First-principles data

r2SCAN run on Y6WO12 (R-3), (11-20) surface, ending in Y over O, from the bulk band edges finished: EA = 0.8 eV